Relaxed structures from a DFT study of interstitial O near the interface of Al2O3 on GaN(0001)

They can include metastable forms and reference structures, such as a clean host or a free molecule. Learned potentials proposed many of the starting structures, and made any amorphous part.

A periodic cell (Al52Ga75H4N75O80, charge -1, net moment 1 μB), relaxed in r2SCAN:
286
Lattice="11.4785 0 0 -0.4415 11.47 0 -0.3313 -0.3754 23.6772" pbc="T T T"
N 2.549 4.023 0.038
N 8.752 2.473 0.114
N 10.97 4.795 0.099
N 7.88 5.513 0.053
N 0.805 10.1 0.058
N 6.553 0.185 0.234
N 0.348 1.7 0.184
N 4.781 6.285 0.217
N 6.991 8.565 0.165
N 3.924 9.38 0.196
N 1.704 7.077 0.253
N 10.067 7.839 0.289
N 9.164 10.908 0.288
Ga 5.17 1.496 0.662
Ga 2.173 2.219 0.668
Ga 7.366 3.754 0.668
Ga 4.318 4.48 0.74
Ga 2.56 10.649 0.728
Ga 8.312 0.748 0.847
Ga 10.492 3.025 0.752
Ga 1.242 5.249 0.768
Ga 9.601 6.01 0.79
Ga 6.586 6.765 0.791
Ga 3.496 7.591 0.823
Ga 0.361 8.368 0.829
Ga 5.688 9.838 0.822
Ga 10.98 11.352 0.79
Ga 8.712 9.096 0.88
N 5.194 1.454 2.661
N 2.119 2.216 2.657
N 10.509 2.984 2.713
N 7.402 3.74 2.675
N 4.313 4.499 2.712
N 1.236 5.272 2.725
N 9.623 6.023 2.75
N 6.545 6.799 2.75
N 2.55 10.636 2.705
N 10.96 11.387 2.74
N 8.294 0.704 2.779
N 3.445 7.574 2.763
N 0.363 8.338 2.77
N 8.736 9.101 2.808
N 5.66 9.865 2.765
Ga 3.437 0.951 3.327
Ga 0.362 1.711 3.344
Ga 5.646 3.226 3.326
Ga 2.553 3.986 3.346
Ga 6.513 0.197 3.361
Ga 8.734 2.497 3.362
Ga 10.953 4.759 3.373
Ga 7.853 5.506 3.36
Ga 4.771 6.281 3.351
Ga 1.68 7.049 3.383
Ga 10.068 7.809 3.383
Ga 6.968 8.58 3.404
Ga 3.877 9.37 3.365
Ga 0.804 10.122 3.39
Ga 9.187 10.895 3.391
N 6.516 0.188 5.313
N 3.423 0.943 5.295
N 0.345 1.7 5.309
N 8.738 2.477 5.324
N 5.642 3.23 5.292
N 2.538 3.989 5.311
N 10.943 4.754 5.333
N 7.849 5.52 5.316
N 4.76 6.293 5.31
N 1.664 7.043 5.334
N 10.061 7.809 5.337
N 6.967 8.592 5.349
N 3.868 9.36 5.321
N 0.782 10.108 5.34
N 9.181 10.886 5.343
Ga 5.184 1.454 5.941
Ga 4.312 4.504 5.92
Ga 3.43 7.568 5.944
Ga 11.388 -0.079 5.978
Ga 8.284 0.688 5.955
Ga 2.102 2.208 5.961
Ga 10.506 2.97 5.97
Ga 7.403 3.742 5.952
Ga 1.223 5.263 5.981
Ga 9.611 6.025 5.964
Ga 6.529 6.798 5.951
Ga 0.344 8.319 5.976
Ga 8.745 9.093 5.968
Ga 5.635 9.876 5.953
Ga 2.544 10.634 5.96
N -0.088 -0.095 7.938
N 8.279 0.672 7.91
N 5.166 1.454 7.89
N 2.086 2.205 7.924
N 10.505 2.957 7.934
N 7.4 3.741 7.906
N 4.302 4.512 7.865
N 9.599 6.019 7.916
N 6.531 6.814 7.9
N 3.416 7.567 7.895
N 0.337 8.302 7.93
N 8.756 9.085 7.918
N 5.628 9.885 7.9
N 2.527 10.627 7.911
N 1.205 5.259 7.952
Ga 8.724 2.454 8.539
Ga 5.617 3.237 8.509
Ga 2.56 3.985 8.539
Ga 4.757 6.296 8.492
Ga 6.969 8.619 8.518
Ga 3.861 9.356 8.522
Ga 6.498 0.205 8.556
Ga 3.412 0.934 8.564
Ga 0.335 1.675 8.607
Ga 10.897 4.75 8.584
Ga 7.835 5.528 8.562
Ga 1.667 7.048 8.578
Ga 10.056 7.784 8.586
Ga 0.778 10.074 8.579
Ga 9.175 10.875 8.561
N 5.6 3.258 10.439
N 4.762 6.313 10.418
N 6.973 8.671 10.45
N 6.463 0.255 10.508
N 3.378 0.924 10.515
N 8.717 2.453 10.475
N 2.583 3.98 10.495
N 7.801 5.532 10.527
N 10.052 7.746 10.539
N 3.851 9.361 10.456
N 0.781 10.001 10.54
N 9.184 10.877 10.507
N 0.322 1.641 10.603
N 10.861 4.743 10.558
N 1.682 7.015 10.562
Ga 1.206 5.203 11.042
Ga 7.365 3.718 11.05
Ga 4.348 4.559 11.1
Ga 6.492 6.871 11.062
Ga 3.471 7.584 11.09
Ga 8.759 9.1 11.109
Ga 5.613 9.926 11.077
Ga 2.528 10.594 11.138
Ga 8.26 0.671 11.172
Ga 5.114 1.523 11.172
Ga 2.104 2.217 11.177
Ga 10.449 2.932 11.15
Ga -0.535 11.275 11.204
Ga 9.522 6.014 11.296
Ga 0.322 8.219 11.258
H 8.318 0.606 12.706
O 6.55 7.379 12.824
O 4.703 1.955 12.943
O 7.253 3.355 12.865
O 1.073 4.974 12.869
O 3.845 7.523 12.892
O 9.056 8.91 12.933
O 5.304 10.021 12.887
O 1.84 2.484 12.998
O 4.689 4.781 12.963
O -0.268 10.588 12.968
O 2.535 10.746 12.999
O 10.335 3.011 13.067
O 0.203 7.787 13.146
O 9.025 6.106 13.164
Al 8.101 7.631 13.663
Al 5.54 3.308 13.772
Al 0.471 3.485 13.842
Al 5.274 8.4 13.814
Al 8.667 2.903 13.882
Al 3.967 6.108 13.953
Al 0.802 6.322 13.967
Al 4.089 10.915 13.966
Al 10.554 9.098 14.133
Al 1.151 11.049 14.186
O 0.173 0.739 14.401
Al 2.856 2.293 14.446
O 8.59 1.333 14.762
O 2.376 6.234 14.816
O 6.969 8.602 14.849
O -0.261 5.121 14.881
O 5.466 0.506 15.02
O 4.063 3.503 15.041
Al 9.341 5.718 14.97
O 4.231 9.426 14.969
O 3.042 0.61 15.05
O 5.07 6.883 15.052
O 9.731 7.597 15.125
O 0.629 9.634 15.146
O 6.622 2.972 15.211
O 8.939 4.003 15.177
O 9.409 10.234 15.194
Al 10.1 0.494 15.261
O 1.313 2.786 15.38
Al 6.962 1.171 15.594
O 7.501 5.933 15.637
Al 7.95 9.625 15.956
Al 6.498 7.318 16.129
Al 7.424 4.208 16.285
O 7.153 11.056 16.515
Al 4.44 0.837 16.552
Al 2.306 6.617 16.575
O 10.483 1.382 16.723
Al -0.186 4.995 16.696
Al 4.019 9.144 16.655
Al 4.229 3.948 16.768
O 2.463 8.358 16.837
Al 0.801 1.806 16.937
O 9.697 5.79 16.936
Al 0.942 9.712 16.942
O 0.674 6.414 17.028
O 1.374 0.076 17.111
Al 9.722 7.616 17.07
O 8.016 8.245 17.066
O 6.08 1.448 17.218
O 5.867 4.483 17.345
O 5.317 8.063 17.341
O 3.647 2.342 17.362
O 3.206 5.304 17.405
O -0.008 3.475 17.523
O 10.804 9.001 17.465
O 3.966 10.734 17.457
O 8.496 3.769 17.738
Al 9.614 2.422 17.915
Al 7.088 0.34 18.047
O 8.527 1.103 18.581
Al 9.089 5.305 18.69
O 1.638 9.856 18.709
O 1.386 1.83 18.811
O 9.732 7.176 18.959
Al 1.524 0.048 19.092
Al 5.112 7.689 19.064
Al 10.313 9.368 19.144
Al 3.27 2.385 19.163
Al 5.91 4.634 19.163
O 5.884 10.783 19.251
Al 0.381 3.318 19.414
Al 2.961 5.449 19.394
O 4.701 6.02 19.413
O 8.69 10.112 19.399
Al 4.038 10.62 19.356
O -0.634 11.074 19.373
O 10.405 2.243 19.507
O 2.218 3.877 19.504
O 10.74 4.913 19.459
O 1.687 6.691 19.488
O 3.783 8.77 19.486
O 3.423 0.601 19.58
Al 9.825 0.526 19.672
O 4.872 3.275 19.692
O 7.548 5.19 19.687
Al 1.939 8.451 19.717
Al -0.178 6.647 19.784
O 6.535 8.097 19.944
Al 7.108 9.706 19.882
O 0.079 8.492 20.133
O 1.567 -0.252 21.212
O 0.527 3.545 21.334
O 3.974 10.627 21.335
O 9.284 0.639 21.407
O 6.745 2.083 21.354
O 3.066 5.252 21.38
O 3.405 2.311 21.476
Al 5.268 2.96 21.549
O 10.796 6.306 21.545
O 2.037 8.646 21.528
Al 3.149 0.459 21.645
O 8.955 3.871 21.593
O 5.828 4.793 21.572
Al 7.617 5.146 21.643
O 8.047 6.929 21.728
O 7.226 9.777 21.655
Al 2.249 3.706 21.782
O 4.869 7.658 21.779
O 10.022 9.282 21.783
Al 0.482 9.627 21.772
Al 8.358 2.15 21.899
Al 10.619 4.509 21.865
Al 6.657 8.078 21.897
Al 4.52 5.924 22.041
Al 3.676 9.009 22.008
Al 9.665 7.532 22.131
Al 8.76 10.49 22.141
H 0.009 1.3 22.839
H 6.255 -0.222 22.889
H 1.383 6.742 22.909
N 3.112 0.537 23.644
N 5.27 2.878 23.646

A periodic cell (Al52Ga75H4N75O80), relaxed in HSE06:
286
Lattice="11.4785 0 0 -0.4415 11.47 0 -0.3313 -0.3754 23.6772" pbc="T T T"
N 2.546 4.005 0.012
N 8.76 2.458 0.134
N 10.973 4.778 0.127
N 7.884 5.501 0.062
N 0.806 10.08 0.059
N 6.553 0.172 0.241
N 0.349 1.684 0.193
N 4.772 6.276 0.215
N 6.981 8.557 0.165
N 3.915 9.363 0.206
N 1.701 7.061 0.261
N 10.065 7.824 0.297
N 9.168 10.891 0.286
Ga 5.175 1.482 0.674
Ga 2.172 2.209 0.671
Ga 7.371 3.742 0.682
Ga 4.31 4.471 0.738
Ga 2.558 10.633 0.744
Ga 10.495 3.007 0.782
Ga 1.251 5.233 0.78
Ga 9.6 5.998 0.811
Ga 6.581 6.755 0.793
Ga 3.491 7.576 0.84
Ga 0.357 8.348 0.847
Ga 5.682 9.828 0.835
Ga 10.978 11.337 0.802
Ga 8.313 0.729 0.858
Ga 8.705 9.083 0.887
N 5.191 1.446 2.662
N 2.12 2.208 2.654
N 10.509 2.974 2.729
N 7.4 3.731 2.678
N 4.31 4.49 2.706
N 1.239 5.262 2.73
N 6.542 6.791 2.748
N 2.548 10.629 2.708
N 10.96 11.376 2.743
N 8.294 0.693 2.784
N 9.622 6.015 2.76
N 3.442 7.567 2.771
N 0.361 8.329 2.777
N 8.732 9.092 2.81
N 5.655 9.857 2.77
Ga 3.435 0.944 3.335
Ga 5.642 3.219 3.33
Ga 6.512 0.188 3.369
Ga 0.364 1.7 3.354
Ga 8.731 2.486 3.372
Ga 2.554 3.976 3.355
Ga 10.954 4.752 3.385
Ga 7.849 5.5 3.366
Ga 4.769 6.273 3.357
Ga 1.678 7.04 3.395
Ga 10.064 7.804 3.394
Ga 6.964 8.573 3.412
Ga 3.874 9.363 3.376
Ga 0.802 10.114 3.4
Ga 9.185 10.885 3.401
N 6.513 0.184 5.317
N 3.42 0.939 5.296
N 0.346 1.694 5.312
N 8.735 2.472 5.327
N 5.639 3.227 5.29
N 2.537 3.985 5.315
N 10.942 4.751 5.338
N 7.847 5.517 5.317
N 4.757 6.291 5.312
N 1.662 7.042 5.343
N 10.06 7.809 5.343
N 3.865 9.359 5.326
N 0.782 10.106 5.343
N 9.181 10.882 5.347
N 6.964 8.59 5.354
Ga 5.181 1.451 5.944
Ga 4.311 4.502 5.922
Ga 11.388 -0.084 5.986
Ga 8.283 0.682 5.961
Ga 2.1 2.203 5.968
Ga 10.505 2.964 5.97
Ga 7.4 3.739 5.951
Ga 1.222 5.261 5.985
Ga 9.609 6.025 5.965
Ga 6.527 6.796 5.951
Ga 3.43 7.568 5.951
Ga 0.342 8.321 5.985
Ga 8.743 9.092 5.976
Ga 5.631 9.873 5.961
Ga 2.541 10.631 5.969
N -0.086 -0.097 7.939
N 8.278 0.67 7.914
N 5.162 1.456 7.89
N 2.083 2.203 7.929
N 10.503 2.954 7.93
N 7.395 3.743 7.901
N 4.301 4.516 7.865
N 9.596 6.023 7.914
N 6.529 6.816 7.897
N 3.417 7.576 7.902
N 0.336 8.314 7.938
N 8.754 9.09 7.924
N 5.621 9.887 7.909
N 2.522 10.63 7.916
N 1.204 5.264 7.954
Ga 8.72 2.456 8.529
Ga 5.615 3.238 8.503
Ga 2.558 3.985 8.53
Ga 4.757 6.301 8.49
Ga 6.966 8.62 8.514
Ga 3.852 9.368 8.537
Ga 6.494 0.21 8.556
Ga 3.41 0.931 8.571
Ga 0.329 1.669 8.61
Ga 10.891 4.749 8.569
Ga 7.832 5.531 8.554
Ga 1.665 7.061 8.571
Ga 10.056 7.789 8.585
Ga 0.78 10.085 8.606
Ga 9.182 10.879 8.57
N 5.597 3.263 10.432
N 4.766 6.321 10.416
N 6.971 8.674 10.446
N 6.454 0.265 10.509
N 3.375 0.926 10.524
N 8.709 2.462 10.464
N 2.577 3.987 10.487
N 10.856 4.746 10.541
N 7.798 5.536 10.517
N 10.055 7.755 10.54
N 3.836 9.384 10.479
N 9.198 10.886 10.515
N 0.31 1.635 10.599
N 1.682 7.039 10.556
N 0.788 10.021 10.57
Ga 7.361 3.724 11.039
Ga 1.201 5.227 10.988
Ga 2.09 2.217 11.148
Ga 10.443 2.931 11.121
Ga 4.345 4.563 11.081
Ga 6.499 6.876 11.062
Ga 3.475 7.595 11.078
Ga 8.757 9.111 11.091
Ga 5.614 9.932 11.056
Ga 8.26 0.677 11.154
Ga 5.103 1.539 11.175
Ga 2.518 10.619 11.207
Ga 9.519 6.021 11.273
Ga 0.322 8.243 11.258
Ga -0.53 11.269 11.281
H 8.312 0.623 12.688
O 1.059 5.053 12.818
O 6.585 7.381 12.828
O 4.671 2.004 12.943
O 7.248 3.373 12.858
O 4.691 4.781 12.947
O 3.879 7.531 12.878
O 9.062 8.962 12.921
O 5.329 10 12.875
O 1.796 2.453 12.968
O 10.341 3.02 13.055
O 9.031 6.133 13.14
O -0.256 10.685 13.07
O 2.538 10.847 13.101
O 0.212 7.862 13.17
Al 0.482 3.591 13.714
Al 8.142 7.666 13.664
Al 5.545 3.327 13.764
Al 5.307 8.379 13.797
Al 8.657 2.918 13.869
Al 4 6.108 13.916
Al 0.806 6.381 13.947
Al 4.142 10.852 13.938
Al 10.553 9.211 14.069
Al 1.082 11.16 14.307
Al 2.856 2.384 14.414
O 8.546 1.321 14.686
O -0.305 5.245 14.844
O 2.407 6.212 14.753
O 6.96 8.612 14.842
Al 9.335 5.736 14.932
O 5.409 0.508 15.002
O 4.263 9.406 14.969
O 0.298 0.833 15.056
O 4.097 3.523 15.066
O 5.073 6.871 15.053
O 9.623 7.635 15.111
O 2.93 0.78 15.241
O 6.624 2.984 15.206
O 1.348 3.166 15.232
O 8.926 4.027 15.163
O 9.408 10.27 15.208
Al 10.043 0.535 15.304
O 0.669 9.662 15.257
Al 6.926 1.176 15.552
O 7.508 5.951 15.68
Al 7.943 9.636 15.925
Al 6.487 7.33 16.121
Al 7.413 4.23 16.273
Al 0.506 2.072 16.412
Al 4.382 0.874 16.538
Al 2.413 6.522 16.499
O 7.168 11.079 16.489
O 10.218 1.606 16.702
Al -0.131 5.105 16.655
Al 4.07 9.164 16.656
Al 4.255 3.918 16.797
O 2.585 8.243 16.825
O 0.725 6.589 16.86
Al 0.951 9.073 16.899
O 9.73 5.816 16.951
Al 9.601 7.611 17.04
O 7.954 8.288 17.083
O 6.078 1.44 17.182
O 5.87 4.489 17.369
O 3.193 5.249 17.424
O 5.322 8.061 17.351
O 3.715 2.36 17.471
O 0.194 3.58 17.463
O 10.738 8.916 17.457
O 3.96 10.747 17.453
O 1.348 1.047 17.703
O 8.453 3.833 17.757
Al 7.056 0.318 18.016
Al 9.398 2.411 18.005
O 1.53 9.815 18.512
O 8.435 1.086 18.697
Al 9.079 5.341 18.695
O 1.433 1.741 18.983
O 9.692 7.191 18.995
Al 5.089 7.683 19.067
Al 10.285 9.321 19.142
Al 5.926 4.647 19.181
O 5.894 10.75 19.231
Al 1.541 -0.083 19.307
Al 3.392 2.367 19.259
Al 0.348 3.383 19.34
O 10.416 2.244 19.435
O 10.751 4.939 19.383
Al 2.945 5.421 19.399
O 4.681 6.014 19.41
O 1.659 6.675 19.444
O 3.74 8.786 19.434
O 8.693 10.108 19.388
Al 4.093 10.605 19.358
O -0.638 11.036 19.369
O 2.228 3.818 19.532
O 3.427 0.522 19.6
Al 9.829 0.507 19.676
O 7.555 5.2 19.718
Al 1.929 8.444 19.681
O 4.936 3.271 19.752
Al -0.205 6.643 19.804
Al 7.12 9.687 19.879
O 6.505 8.097 19.952
O 0.093 8.486 20.116
O 1.168 11.125 21.181
O 0.502 3.558 21.295
O 4.003 10.588 21.348
O 9.328 0.633 21.416
O 6.766 2.066 21.392
O 3.395 2.271 21.424
O 3.058 5.241 21.363
O 10.771 6.282 21.541
O 2.043 8.615 21.497
Al 5.314 2.968 21.601
O 8.966 3.857 21.601
O 5.833 4.801 21.595
O 7.246 9.765 21.646
Al 3.191 0.419 21.674
Al 2.235 3.69 21.747
Al 7.622 5.141 21.67
O 8.031 6.926 21.739
O 4.853 7.649 21.768
O 10.033 9.251 21.774
Al 0.479 9.554 21.802
Al 8.376 2.134 21.93
Al 10.616 4.489 21.919
Al 6.646 8.075 21.905
Al 4.509 5.915 22.043
Al 3.669 8.985 22.03
Al 9.644 7.51 22.149
Al 8.776 10.475 22.144
H 6.259 -0.237 22.9
H -0.016 1.295 22.852
H 1.386 6.722 22.92
N 3.112 0.52 23.638
N 5.267 2.867 23.648

A periodic cell (Al52Ga75H4N75O80), relaxed in HSE06:
286
Lattice="11.4785 0 0 -0.4415 11.47 0 -0.3313 -0.3754 23.6772" pbc="T T T"
N 3.465 0.905 -0.002
N 7.894 5.505 0.046
N 8.769 2.465 0.124
N 2.556 4.016 0.075
N 10.989 4.787 0.099
N 0.822 10.096 0.059
N 6.565 0.18 0.245
N 0.366 1.695 0.2
N 4.782 6.279 0.192
N 6.993 8.559 0.156
N 3.929 9.37 0.195
N 1.711 7.072 0.256
N 10.08 7.833 0.269
N 9.184 10.9 0.276
Ga 5.194 1.497 0.691
Ga 2.186 2.21 0.702
Ga 7.383 3.75 0.678
Ga 2.574 10.638 0.749
Ga 10.506 3.02 0.766
Ga 4.335 4.48 0.753
Ga 1.249 5.25 0.79
Ga 9.613 6.006 0.783
Ga 6.589 6.758 0.778
Ga 3.505 7.582 0.825
Ga 0.366 8.363 0.834
Ga 5.694 9.833 0.827
Ga 10.99 11.347 0.801
Ga 8.327 0.736 0.851
Ga 8.719 9.087 0.869
N 5.198 1.454 2.679
N 2.123 2.213 2.678
N 10.513 2.984 2.722
N 7.406 3.74 2.681
N 4.317 4.501 2.72
N 1.238 5.274 2.739
N 9.625 6.025 2.743
N 6.543 6.798 2.739
N 2.552 10.634 2.716
N 10.963 11.385 2.746
N 8.298 0.7 2.781
N 3.446 7.574 2.764
N 0.363 8.34 2.771
N 8.736 9.099 2.8
N 5.658 9.864 2.767
Ga 3.441 0.947 3.345
Ga 5.649 3.228 3.337
Ga 6.517 0.194 3.37
Ga 0.362 1.709 3.358
Ga 8.735 2.495 3.366
Ga 2.557 3.989 3.357
Ga 10.951 4.762 3.378
Ga 7.853 5.51 3.357
Ga 4.773 6.285 3.358
Ga 1.681 7.054 3.392
Ga 10.067 7.811 3.384
Ga 6.967 8.579 3.402
Ga 3.878 9.368 3.375
Ga 0.804 10.122 3.401
Ga 9.187 10.892 3.395
N 6.506 0.19 5.322
N 3.416 0.943 5.309
N 0.339 1.703 5.321
N 8.728 2.48 5.327
N 5.635 3.233 5.3
N 2.533 3.994 5.319
N 10.935 4.761 5.333
N 7.841 5.526 5.314
N 4.752 6.301 5.315
N 1.656 7.053 5.342
N 10.055 7.816 5.339
N 6.955 8.598 5.348
N 3.858 9.368 5.33
N 0.775 10.114 5.349
N 9.173 10.89 5.348
Ga 4.308 4.511 5.923
Ga 11.379 -0.077 5.986
Ga 8.273 0.692 5.958
Ga 5.176 1.457 5.952
Ga 2.098 2.212 5.968
Ga 10.495 2.978 5.965
Ga 7.394 3.749 5.953
Ga 1.214 5.271 5.978
Ga 9.602 6.032 5.961
Ga 6.521 6.806 5.951
Ga 3.423 7.577 5.952
Ga 0.335 8.329 5.987
Ga 8.732 9.097 5.965
Ga 5.623 9.88 5.965
Ga 2.533 10.637 5.978
N 8.254 0.683 7.915
N 5.144 1.461 7.905
N 2.079 2.212 7.932
N 10.486 2.974 7.927
N 7.382 3.751 7.908
N 4.294 4.524 7.867
N 1.19 5.272 7.948
N 9.583 6.029 7.912
N 6.516 6.826 7.9
N 3.401 7.585 7.903
N 0.321 8.322 7.948
N 8.732 9.094 7.915
N 5.6 9.895 7.919
N 2.5 10.634 7.935
N -0.107 -0.088 7.951
Ga 8.709 2.466 8.532
Ga 5.601 3.244 8.512
Ga 2.548 4.001 8.526
Ga 4.74 6.311 8.488
Ga 6.947 8.629 8.52
Ga 9.146 10.882 8.549
Ga 6.473 0.215 8.57
Ga 3.395 0.934 8.587
Ga 0.317 1.696 8.581
Ga 10.883 4.765 8.577
Ga 7.819 5.54 8.555
Ga 1.653 7.06 8.574
Ga 10.032 7.795 8.576
Ga 3.831 9.37 8.554
Ga 0.758 10.089 8.617
N 5.581 3.264 10.45
N 4.739 6.335 10.411
N 6.422 0.27 10.532
N 8.704 2.47 10.471
N 2.57 4.004 10.476
N 7.78 5.544 10.522
N 10.019 7.757 10.526
N 6.945 8.686 10.455
N 3.796 9.386 10.497
N 9.141 10.886 10.495
N 3.351 0.921 10.553
N 0.298 1.678 10.571
N 10.847 4.765 10.558
N 1.663 7.034 10.555
N 0.729 10.035 10.616
Ga 7.352 3.731 11.04
Ga 1.195 5.223 11.03
Ga -0.149 -0.123 11.143
Ga 2.079 2.242 11.134
Ga 10.435 2.96 11.138
Ga 4.334 4.581 11.086
Ga 6.468 6.882 11.052
Ga 3.449 7.594 11.106
Ga 8.733 9.107 11.108
Ga 5.577 9.932 11.085
Ga 8.228 0.69 11.158
Ga 5.074 1.547 11.194
Ga 0.288 8.213 11.237
Ga 9.5 6.029 11.284
Ga 2.478 10.61 11.257
H 8.294 0.636 12.695
O 6.522 7.375 12.818
O 1.862 2.507 12.945
O 7.273 3.36 12.86
O 4.719 4.81 12.934
O 1.107 4.996 12.863
O 3.819 7.503 12.909
O 9.056 8.874 12.933
O 5.267 9.985 12.898
O 4.636 2.048 12.993
O 10.851 10.828 13.046
O 10.382 2.993 13.065
O 0.158 7.764 13.11
O 2.475 10.766 13.142
O 9.009 6.097 13.162
Al 8.067 7.605 13.645
Al 5.593 3.373 13.772
Al 0.531 3.5 13.818
Al 5.245 8.371 13.828
Al 8.705 2.905 13.86
O 0.136 0.369 14.037
Al 3.96 6.081 13.965
Al 0.809 6.335 13.96
Al 4.118 10.89 13.998
Al 10.534 8.996 14.164
Al 3.029 2.322 14.281
O 8.649 1.317 14.711
Al 1.326 11.082 14.667
O 2.368 6.252 14.833
O -0.234 5.121 14.877
O 6.968 8.573 14.852
O 5.601 0.456 14.973
O 4.1 3.613 15.019
Al 9.343 5.709 14.961
O 4.218 9.414 15.014
O 3.26 0.706 15.07
O 5.067 6.865 15.055
O 9.74 7.561 15.144
O 0.629 9.458 15.067
Al 10.11 0.416 15.196
O 6.658 2.967 15.206
O 8.966 3.991 15.167
O 9.43 10.168 15.207
O 1.362 2.686 15.276
Al 7.049 1.161 15.564
O 7.508 5.912 15.631
Al 7.961 9.578 15.955
Al 6.493 7.29 16.129
Al 7.464 4.19 16.295
O 1.332 -0.016 16.453
Al 4.567 0.861 16.508
O 7.239 11.045 16.5
O 10.558 1.358 16.594
Al 2.31 6.612 16.592
Al -0.18 4.986 16.689
Al 4.02 9.157 16.709
Al 0.869 1.757 16.809
Al 4.282 3.982 16.753
O 9.702 5.768 16.933
O 2.449 8.364 16.887
Al 0.897 9.642 16.9
O 0.685 6.391 17.064
Al 9.709 7.583 17.089
O 8.009 8.211 17.073
O 6.186 1.44 17.186
O 3.77 2.349 17.325
O 5.313 8.047 17.345
O 5.913 4.488 17.364
O 3.237 5.31 17.404
O 0.031 3.431 17.458
O 10.782 8.989 17.462
O 4.01 10.78 17.466
O 8.562 3.73 17.726
Al 9.725 2.402 17.84
Al 7.18 0.33 18.022
O 8.625 1.097 18.523
O 1.467 1.655 18.592
O 1.597 9.972 18.632
Al 9.122 5.262 18.688
O 9.754 7.146 18.957
Al 3.345 2.364 19.08
Al 5.104 7.69 19.071
Al 10.333 9.367 19.147
Al 5.93 4.632 19.186
O 5.949 10.811 19.246
Al 0.43 3.317 19.346
Al 1.565 0.045 19.394
O 10.511 2.208 19.45
O 2.231 3.795 19.394
O 10.804 4.893 19.397
Al 2.972 5.403 19.384
O 4.707 6.017 19.425
O 3.785 8.828 19.424
O 8.72 10.113 19.396
Al 4.116 10.665 19.367
O -0.602 11.072 19.391
O 1.739 6.7 19.48
Al 1.953 8.495 19.639
Al 9.857 0.533 19.667
O 3.469 0.622 19.657
O 4.882 3.269 19.697
O 7.583 5.159 19.687
Al -0.136 6.63 19.747
O 6.527 8.11 19.943
Al 7.14 9.7 19.883
O 0.121 8.491 20.084
O 1.615 -0.236 21.241
O 0.576 3.543 21.303
O 3.08 5.184 21.343
O 9.307 0.642 21.394
O 6.765 2.098 21.365
O 4.026 10.624 21.352
O 3.446 2.312 21.549
O 10.812 6.287 21.508
O 2.061 8.686 21.471
Al 5.285 2.965 21.571
O 8.995 3.857 21.587
O 5.847 4.792 21.555
Al 7.643 5.132 21.645
O 7.267 9.761 21.649
Al 3.233 0.473 21.712
O 8.056 6.921 21.716
Al 2.272 3.671 21.849
O 4.863 7.653 21.755
O 10.065 9.27 21.758
Al 0.507 9.602 21.793
Al 8.373 2.148 21.916
Al 10.659 4.492 21.868
Al 6.666 8.071 21.893
Al 4.52 5.91 22.01
Al 3.689 9.009 22.014
Al 9.68 7.512 22.111
Al 8.794 10.484 22.13
H 6.262 -0.225 22.903
H 0.024 1.302 22.858
H 1.38 6.724 22.915
N 5.289 2.877 23.666
